bare (100) face of TiN, reaction [C6H6N]* + Ru(cymene)(chd) → [C6H6N]Ru(cymene)* + chd (Ru(cymene)(chd) = (1,3-cyclohexadiene)(p-cymene)ruthenium) at a full inhibitor layer of aniline (bound by aniline → C6H6N* + ½ H2; 4.5 per nm²), less one molecule per cell,, 1.78 nm² slab cell, gas phase at 10 Pa; transition-state theory on r2SCAN+rVV10 (remark: not checked against measurements; a spectator ligand has slipped on or left its metal; an unconfirmed saddle; with estimated vibrations); log10 of the reaction probability at 250 °C -23.5
amorphous HfO2 with 6.7 OH per 100 Å² of surface, reaction Hf(NEtMe)4 → HfC12H32N4(H)* (in which the surface's O-H bond parts, with what it took from the surface in brackets; Hf(NEtMe)4 = tetrakis(ethylmethylamido)hafnium) at a full inhibitor layer of (dimethylamino)trimethylsilane (bound by SiMe3(NMe2) + H* → SiC3H9* + C2H7N; 2.5 per nm²), 1.19 nm² slab cell, gas phase at 10 Pa; transition-state theory on ωB97M-V//r2SCAN+rVV10 (remark: not checked against measurements; a product has no bond to the surface, and might desorb; an unconfirmed saddle; one patch of a glass that a learned potential made; with estimated vibrations); log10 of the reverse rate constant in s⁻¹ at 250 °C 11.8
amorphous SiO2 with 4.1 OH per 100 Å² of surface, reaction O-H* + MoO2Cl2 → O-MoO2Cl* + HCl at a full inhibitor layer of phenol (bound by phenol + OH* → C6H5O* + H2O; 4.1 per nm²), less one molecule per cell,, A = 1.45 nm² per cell; rev-vdW-DF2//r2SCAN+rVV10 (remark: not checked against measurements; one patch of a glass that a learned potential made; the slab has a lower form); energy of the transition state with respect to the separated reactants 1.11 eV; reaction barrier from the adsorbed state 1.54 eV; energy of the adsorbed products relative to the separated reactants 0.97 eV; reaction energy to the fully separated products, referenced to the separated reactants 0.50 eV
bare W(110), reaction Mo(cht)(CO)3 → Mo(cht)(CO)2* + CO* (Mo(cht)(CO)3 = tricarbonyl(cycloheptatriene)molybdenum) at a full inhibitor layer of butanal (bound by butanal → C4H7O* + ½ H2; 4.0 per nm²), less one molecule per cell,, 1.48 nm² cell, gas at 10 Pa; transition-state theory on r2SCAN+rVV10 (remark: not checked against measurements; a higher saddle may lie on the way; from a constrained structure, not a true saddle; the inhibitors move aside, over an unknown barrier; with estimated vibrations); activation energy for reaction out of the adsorbed state from the Arrhenius equation at 250 °C 0.68 eV; log10(ν / s⁻¹) of the reaction out of the adsorbed state at 250 °C 13.4; log10 of the forward rate constant from the adsorbed state (s⁻¹) at 250 °C 6.9; log10(r_fwd / s⁻¹) per site at 250 °C, reverse reaction neglected 4.1
Ru (0001), bare, reaction Cu(hfac)2 → Cu(hfac)* + hfac* (Cu(hfac)2 = bis(hexafluoroacetylacetonato)copper), A = 1.57 nm² per cell; rev-vdW-DF2//r2SCAN+rVV10 (remark: r2SCAN+rVV10 missed its lab check on barriers; a higher saddle may lie on the way; an unconfirmed saddle; crowded by its periodic images; the adsorbed molecule has a nearly broken bond); reaction barrier from the adsorbed state 0.88 eV